CH3C(O)CC(CH)O_ads on molybdenum (110) by rev-vdW-DF2 => nearest surface Mo distance from adsorbate C 2.18 Å, nearest surface Mo distance from adsorbate O 2.13 Å, longest carbon-carbon bond length in the adsorbate 1.50 Å, longest C–O bond in the adsorbed species 1.45 Å
180° DW on (010) in o-HfO2 (Pca21), with the tetragonal pattern kept and the polar layers shifted by half a cell, strained across the polar axis by 0% along a and -3% along b by r²SCAN+rVV10 (remark: not checked against measurements) => domain-wall energy 501.9 mJ/m², barrier to translate the whole wall by one step with each O remaining in its original cation tetrahedron 94.7 mJ/m², threshold field Eth for barrierless rigid DW displacement at 0 K, O ions remaining in their cation tetrahedra 4.6 MV/cm, polarisation change across the wall, with oxygen remaining in its cation tetrahedron 118.8 μC/cm², lattice expansion perpendicular to the wall plane 13 pm
the gas-phase dissociative electron attachment e⁻ + MoCpF → MoF⁻ + Cp by B2GP-PLYP-D3(BJ)//ωB97X-D3(BJ) (remark: not checked against measurements; a ground state's spin is unsure) => thermochemical threshold at 0 K 3.49 eV
unsupported c-ZrO2(111) film (P-43m, 5 cation layers), at -3% biaxial strain, bare, held to its symmetry by LDA on r²SCAN+rVV10 geometries (remark: not checked against measurements) => bulk energy difference ΔE (equally strained parent crystal minus unstrained monoclinic P21/c) 84.0 meV per cation
polar orthorhombic (Pca21) HfO2 with Ca on 3.12% of the cation sites and compensating vacancies on 1.56% of the O sites, (111) film at +2% biaxial strain, one quasi-random Hf31CaO63 cell, uniform polarization reversal through the tetragonal structure by r²SCAN+rVV10 (remark: not checked against measurements; the tetragonal structure is no minimum here, so the path may pass by others) => polarisation switching barrier 48.8 meV per formula unit, energy of the switched state referenced to the as-built state, dopants staying on the same sites 10.7 meV per formula unit, switched charge density along c divided by two (Ps) 44.4 μC/cm², spontaneous polarization Ps perpendicular to the film plane 25.3 μC/cm²
amorphous phase of In-Ga-Zn-O with 3:2:1 cation stoichiometry, O atom (bonded to 2 In and 1 Ga; 2.04 Å from the defect) at interstitial H (charge -1; as a hydroxyl; nearest metals Ga at 2.4 Å, In at 2.8 Å, In at 2.9 Å, In at 3.1 Å and Ga at 3.1 Å) by r2SCAN meta-GGA (remark: such values missed their lab check; a learned potential made the glass; metals trap two of the electrons, and in HSE06 such forms are almost never as stable as charge +1; includes a lasting rearrangement of the glass) => nuclear quadrupole coupling constant C_Q of ¹⁷O 5.04 MHz, asymmetry parameter of the nuclear quadrupole interaction 0.75
amorphous Si3N4 with 4.3 NH2 and 4.3 NH per nm², reaction N-H* + Ti(NMe2)4 → N-Ti(NMe2)3* + HNMe2 (Ti(NMe2)4 = tetrakis(dimethylamido)titanium) at a full inhibitor layer of acetic acid (bound by AcOH + NH2* → C2H3O2* + NH3; 4.3 per nm²), 1.16 nm² cell by r²SCAN+rVV10 (remark: one patch of a glass that a learned potential made; the slab has a lower form) => d_short(H-N) of the reacting pairs at the TS 1.31 Å, longer active H-N distance in the transition state 1.32 Å, d_short(Ti-N) of the reacting pairs at the TS 2.18 Å, longer active Ti-N distance in the transition state 3.77 Å
S at the Σ7 (111) twist grain boundary in fcc Cu, one solute atom per 1.16 nm² by r2SCAN meta-GGA (remark: only its sign was checked against measurements) => Rice-Wang strengthening energy per solute atom (positive = strengthening, negative = embrittling), solute left at its as-cleaved site -1.00 eV, ΔW_sep (solute at its as-cleaved surface site) -0.14 J m⁻²
the fcc Cu(111) / 15 atomic planes of N-terminated rock-salt TiN(111) / fcc Cu(111) junction, listed from the bottom up, matched at 13:9:13 surface cells, strained by up to 1%, each crystal's close-packed rows turned from the last one's by 14° then 14°, the two leads aligned by PBEsol + Landauer transport (remark: the same calculation in r2SCAN missed its lab check on sharp joins of pure metals; an idealized interface) => specific resistance 2.48 fΩ m², average reflection probability R 73.4 %, ballistic Landauer conductance per unit area 0.2964 ×10¹⁵ S/m²
amorphous phase of In-Ga-Zn-O with 3:1:2 cation stoichiometry, H atom (of a hydroxyl; nearest O at 0.971 and 2.22 Å; its O has Zn at 2.08 Å (which has 4 O), In at 2.24 Å (6 O), In at 2.24 Å (5 O)) at interstitial H (charge -1; as a hydroxyl; nearest metals Zn at 2.4 Å, Zn at 2.4 Å, In at 2.6 Å, In at 2.7 Å and In at 2.9 Å) by HSE06 on r²SCAN geometries (remark: such values missed their lab check, which had only other elements; a learned potential made the glass; the structure isn't a minimum in HSE06; it may ionize in a larger cell; metals trap two of the electrons, and in HSE06 such forms are almost never as stable as charge +1; includes a lasting rearrangement of the glass) => ²H C_Q 0.284 MHz, asymmetry parameter of the nuclear quadrupole interaction 0.04
L12 TiPd3, r2SCAN structure by r²SCAN + spin-orbit coupling + Boltzmann transport with a constant mean free path (remark: not checked against measurements) => transverse orbital magnetoresistance ratio averaged over three axes for field times mean free path of 100 T nm 0.63 %, transverse orbital magnetoresistance ratio averaged over three axes for field times mean free path of 1000 T nm 36 %, three-axis-averaged longitudinal orbital magnetoresistance at Bλ = 100 T·nm 0.059 %, three-axis-averaged longitudinal orbital magnetoresistance at Bλ = 1000 T·nm 0.47 %
cubic IrAl [Pm-3m], unsupported (110) film with a thickness of 0.64 nm, made, 3 atomic layers, 300 K, current along [1-10] by PBEsol on rescaled r²SCAN geometries (remark: not checked against measurements) => width-normalised Sharvin conductance GSh/W 7.07 G₀/nm, conductance per unit cross-section in the ballistic limit 0.864 ×10¹⁵ S/m², ballistic conductance per unit area relative to bulk 2.69, conductivity ratio σ/σ_bulk assuming equal, constant relaxation times 2.01